At the r²SCAN level, La$_2$Rh$_3$PtIn$_2$ [P3m1] shows a zz component of the Pt electric-field-gradient tensor in its principal axis system of 6.34 ×10²¹ V/m² and an EFG asymmetry parameter η at the Pt site of 0.00.
According to r²SCAN, Y$_2$PdAu [P4/mmm] has a zz component of the Au electric-field-gradient tensor in its principal axis system of -1.02 ×10²¹ V/m², an EFG asymmetry parameter η at the Au site of 0.00, an absolute value of eQV_zz/h at the gold nucleus of 13.5 MHz and a highest zero-field quadrupole resonance frequency of the Au nuclei of 6.76 MHz.
At the r²SCAN level, Y$_5$Mg$_4$Au [P4/mmm] shows a zz component of the Au electric-field-gradient tensor in its principal axis system of -13.2 ×10²¹ V/m², an EFG asymmetry parameter η at the Au site of 0.00, an absolute value of eQV_zz/h at the gold nucleus of 175 MHz and a highest zero-field quadrupole resonance frequency of the Au nuclei of 87.5 MHz.
According to r²SCAN, Zr$_3$Tc$_2$Au [P4/mmm] has a zz component of the Au electric-field-gradient tensor in its principal axis system of -18.8 ×10²¹ V/m² and an EFG asymmetry parameter η at the Au site of 0.00.
According to r²SCAN, Pd$_6$PtCu$_2$ [P4$_2$/mnm] has a zz component of the Pt electric-field-gradient tensor in its principal axis system of -1.62 ×10²¹ V/m² and an EFG asymmetry parameter η at the Pt site of 0.65.
At the r²SCAN level, LaPt$_2$Zn$_5$ [Immm] shows a zz component of the Pt electric-field-gradient tensor in its principal axis system of -9.76 ×10²¹ V/m² and an EFG asymmetry parameter η at the Pt site of 0.85.
According to r²SCAN, Pd9Au2Bi [P4/mmm] has a zz component of the Au electric-field-gradient tensor in its principal axis system of 0.87 ×10²¹ V/m², an EFG asymmetry parameter η at the Au site of 0.00, an absolute value of eQV_zz/h at the gold nucleus of 11.5 MHz and a highest zero-field quadrupole resonance frequency of the Au nuclei of 5.75 MHz.
According to r²SCAN, Co$_2$Ni$_2$Pt [C2/m] has a zz component of the Pt electric-field-gradient tensor in its principal axis system of 1.95 ×10²¹ V/m² and an EFG asymmetry parameter η at the Pt site of 0.88.
At the r²SCAN level, Ag$_2$Au [Immm] shows a zz component of the Au electric-field-gradient tensor in its principal axis system of -6.63 ×10²¹ V/m², an EFG asymmetry parameter η at the Au site of 0.38, an absolute value of eQV_zz/h at the gold nucleus of 87.7 MHz and a highest zero-field quadrupole resonance frequency of the Au nuclei of 44.9 MHz.
According to r²SCAN, MgIr$_2$In$_4$ [R$\bar{3}$m] has a zz component of the Ir electric-field-gradient tensor in its principal axis system of 2.15 ×10²¹ V/m² and an EFG asymmetry parameter η at the Ir site of 0.00.
According to r²SCAN, CeOs$_4$As$_{12}$ [Im$\bar{3}$] has a zz component of the Os electric-field-gradient tensor in its principal axis system of 15.2 ×10²¹ V/m², an EFG asymmetry parameter η at the Os site of 0.00, an absolute value of eQV_zz/h at the osmium nucleus of 316 MHz and a highest zero-field quadrupole resonance frequency of the Os nuclei of 158 MHz.
At the r²SCAN level, Y$_4$Ru$_2$Au [R$\bar{3}$m] shows a zz component of the Au electric-field-gradient tensor in its principal axis system of 0.85 ×10²¹ V/m² and an EFG asymmetry parameter η at the Au site of 0.00.
At the r2SCAN+rVV10 level, BaCeAuTeSe$_2$ [Cmcm] shows a zz component of the Au electric-field-gradient tensor in its principal axis system of 5.67 ×10²¹ V/m² and an EFG asymmetry parameter η at the Au site of 0.89.
According to r²SCAN, IrCu$_2$Zn$_2$ [C2/c] has a zz component of the Ir electric-field-gradient tensor in its principal axis system of 8.01 ×10²¹ V/m², an EFG asymmetry parameter η at the Ir site of 0.45, an absolute value of eQV_zz/h at the iridium nucleus of 158 MHz and a highest zero-field quadrupole resonance frequency of the Ir nuclei of 81.6 MHz.
At the r²SCAN level, La$_2$AuAl$_6$Si$_4$ [R$\bar{3}$m] shows a zz component of the La electric-field-gradient tensor in its principal axis system of 0.37 ×10²¹ V/m², an absolute value of eQV_zz/h at the lanthanum nucleus of 1.83 MHz, a highest zero-field quadrupole resonance frequency of the La nuclei of 0.392 MHz, a zz component of the Au electric-field-gradient tensor in its principal axis system of 6.62 ×10²¹ V/m² and an EFG asymmetry parameter η at the Au site of 0.00.
According to r²SCAN, La$_7$Rh$_4$Ir [Cm] has a zz component of the Ir electric-field-gradient tensor in its principal axis system of 3.80 ×10²¹ V/m², an EFG asymmetry parameter η at the Ir site of 0.56, an absolute value of eQV_zz/h at the iridium nucleus of 74.9 MHz and a highest zero-field quadrupole resonance frequency of the Ir nuclei of 39.4 MHz.